Simulation summary

Crystal; System; Method; Remark; Result
amorphous InGaZnO4 of low density (5.24 g/cm³); O atom (neighbours Ga at 1.81 Å (which has 4 O), Ga at 1.87 Å (4 O), In at 2.23 Å (6 O)), defect-free, quenched sample 3; DFT-r2SCAN; "not checked against measurements; a learned potential made the glass"; initial-state O 1s binding-energy shift (relative to its element's mean in the defect-free film) 0.04 eV
amorphous In-Ga-Zn oxide (In:Ga:Zn = 3:1:2); O atom (neighbours Ga at 1.85 Å (which has 4 O), Zn at 1.94 Å (4 O), In at 2.06 Å (5 O)), defect-free, quenched sample 3; DFT-r2SCAN; "not checked against measurements; a learned potential made the glass"; initial-state O 1s binding-energy shift (relative to its element's mean in the defect-free film) 0.23 eV
Ga2O3 (amorphous); "O atom (bonded to 3 Ga; 1.85 Å from the defect) at interstitial H (charge -1; as a hydroxyl; nearest metals Ga at 2.4 Å, Ga at 2.5 Å, Ga at 2.5 Å, Ga at 2.6 Å and Ga at 2.9 Å)"; DFT-r2SCAN; "not checked against measurements; a learned potential made the glass; metals trap two of the electrons, and in HSE06 such forms are almost never as stable as charge +1; without the cell's charged background, about 0.2 eV higher per unit of positive charge; with the core hole its sign may differ"; "initial-state O 1s binding-energy shift (relative to its element's mean in the defect-free film) 0.45 eV; initial-state O 1s binding-energy shift (relative to the same atom without the defect) 0.03 eV"
amorphous indium zinc oxide with an atomic In:Zn ratio of 1:3; "O atom (bonded to 1 In and 3 Zn; 2.66 Å from the defect) at an O vacancy holding one H (charge -1; as H on metal; the missing O was bonded to 1 In and 3 Zn; nearest metals Zn at 1.5 Å, Zn at 1.7 Å, Zn at 1.8 Å, Zn at 2.6 Å and Zn at 2.9 Å)"; DFT-r2SCAN; "not checked against measurements; a learned potential made the glass; metals trap two of the electrons, and in HSE06 such forms are almost never as stable as charge +1; without the cell's charged background, about 0.2 eV higher per unit of positive charge; with the core hole its sign may differ"; "initial-state O 1s binding-energy shift (relative to its element's mean in the defect-free film) 0.01 eV; initial-state O 1s binding-energy shift (relative to the same atom without the defect) -0.22 eV"
amorphous 4:1:1 indium-gallium-zinc oxide; "O atom (bonded to 3 In; 3.74 Å from the defect) at interstitial H (charge -1; as a hydroxyl; nearest metals Ga at 2.5 Å, In at 2.6 Å, In at 2.7 Å, Ga at 2.8 Å and In at 3.1 Å)"; DFT-r2SCAN; "not checked against measurements; a learned potential made the glass; metals trap two of the electrons, and in HSE06 such forms are almost never as stable as charge +1; includes a lasting rearrangement of the glass; without the cell's charged background, about 0.2 eV higher per unit of positive charge; with the core hole its sign may differ"; "initial-state O 1s binding-energy shift (relative to its element's mean in the defect-free film) -0.05 eV; initial-state O 1s binding-energy shift (relative to the same atom without the defect) 0.44 eV"
amorphous 5:1:3 indium-gallium-zinc oxide; "O atom (neighbours Ga at 1.86 Å (which has 4 O), Zn at 1.93 Å (4 O), In at 2.03 Å (6 O); 3.53 Å from the defect) at interstitial H (charge -1; as H on metal; nearest metals Zn at 1.7 Å, Ga at 1.7 Å, Zn at 2.8 Å, Zn at 2.9 Å and Ga at 3.1 Å)"; DFT-r2SCAN; "not checked against measurements; a learned potential made the glass; usually not the lowest form at this charge; includes a lasting rearrangement of the glass; without the cell's charged background, about 0.2 eV higher per unit of positive charge; with the core hole its sign may differ"; "initial-state O 1s binding-energy shift (relative to its element's mean in the defect-free film) -0.85 eV; initial-state O 1s binding-energy shift (relative to the same atom without the defect) -1.11 eV"
amorphous gallium zinc oxide with an atomic Ga:Zn ratio of 1:5; "O atom (bonded to 3 Zn; 3.82 Å from the defect) at interstitial H (charge -1; as a hydroxyl; nearest metals Zn at 2.4 Å, Zn at 2.4 Å, Zn at 2.6 Å, Zn at 2.6 Å and Zn at 2.7 Å)"; DFT-r2SCAN; "not checked against measurements; a learned potential made the glass; metals trap two of the electrons, and in HSE06 such forms are almost never as stable as charge +1; includes a lasting rearrangement of the glass; without the cell's charged background, about 0.2 eV higher per unit of positive charge; with the core hole its sign may differ"; "initial-state O 1s binding-energy shift (relative to its element's mean in the defect-free film) -0.59 eV; initial-state O 1s binding-energy shift (relative to the same atom without the defect) -0.37 eV"
amorphous 5:1:6 indium-gallium-zinc oxide; "O atom (bonded to 1 In and 3 Zn; 3.51 Å from the defect) at interstitial H (charge +1; as a hydroxyl; nearest metals Zn at 2.4 Å, Zn at 2.4 Å, In at 2.5 Å, Zn at 2.8 Å and In at 2.9 Å)"; DFT-r2SCAN; "not checked against measurements; a learned potential made the glass; without the cell's charged background, about 0.2 eV higher per unit of positive charge; with the core hole its sign may differ"; "initial-state O 1s binding-energy shift (relative to its element's mean in the defect-free film) 0.11 eV; initial-state O 1s binding-energy shift (relative to the same atom without the defect) -0.03 eV"
amorphous 1:2:1 indium-gallium-zinc oxide; "O atom (bonded to 1 In and 2 Ga; to 1 In and 3 Ga without the defect; 3.98 Å from the defect) at an O vacancy holding one H (charge +1; as H on metal; the missing O was bonded to 1 In and 2 Ga; nearest metals Ga at 1.8 Å, In at 1.9 Å, Ga at 2.2 Å, Ga at 3.6 Å and Ga at 3.7 Å)"; DFT-r2SCAN; "not checked against measurements; a learned potential made the glass; includes a lasting rearrangement of the glass; without the cell's charged background, about 0.2 eV higher per unit of positive charge; with the core hole its sign may differ"; "initial-state O 1s binding-energy shift (relative to its element's mean in the defect-free film) 0.09 eV; initial-state O 1s binding-energy shift (relative to the same atom without the defect) 0.16 eV"
amorphous Ga-Zn oxide (Ga:Zn = 1:1); "O atom (bonded to 2 Ga and 1 Zn; 2.84 Å from the defect) at an O vacancy holding one H (charge +1; as H on metal; the missing O was bonded to 2 Ga and 2 Zn; nearest metals Zn at 1.8 Å, Zn at 2.0 Å, Ga at 2.5 Å, Zn at 3.0 Å and Ga at 3.0 Å)"; DFT-r2SCAN; "not checked against measurements; a learned potential made the glass; without the cell's charged background, about 0.2 eV higher per unit of positive charge; with the core hole its sign may differ"; "initial-state O 1s binding-energy shift (relative to its element's mean in the defect-free film) 0.03 eV; initial-state O 1s binding-energy shift (relative to the same atom without the defect) 0.24 eV"
amorphous 1:1:2 indium-gallium-zinc oxide; "O atom (bonded to 1 In, 1 Ga and 2 Zn; 3.79 Å from the defect) at an O vacancy (charge +2; the missing O was bonded to 2 In and 2 Zn; nearest metals Zn at 2.0 Å, In at 2.4 Å, In at 2.4 Å, Zn at 3.0 Å and Ga at 3.4 Å)"; DFT-r2SCAN; "not checked against measurements; a learned potential made the glass; includes a lasting rearrangement of the glass; without the cell's charged background, about 0.2 eV higher per unit of positive charge; with the core hole its sign may differ"; "initial-state O 1s binding-energy shift (relative to its element's mean in the defect-free film) 0.21 eV; initial-state O 1s binding-energy shift (relative to the same atom without the defect) -0.02 eV"
amorphous gallium zinc oxide with an atomic Ga:Zn ratio of 1:2; "O atom (bonded to 1 Ga and 2 Zn; to 2 Ga and 2 Zn without the defect; 3.09 Å from the defect) at interstitial H (charge -1; as H on metal; nearest metals Zn at 1.6 Å, Zn at 1.8 Å, Ga at 2.8 Å, Ga at 2.9 Å and Ga at 3.1 Å)"; DFT-r2SCAN; "not checked against measurements; a learned potential made the glass; usually not the lowest form at this charge; without the cell's charged background, about 0.2 eV higher per unit of positive charge; with the core hole its sign may differ"; "initial-state O 1s binding-energy shift (relative to its element's mean in the defect-free film) -0.27 eV; initial-state O 1s binding-energy shift (relative to the same atom without the defect) -0.28 eV"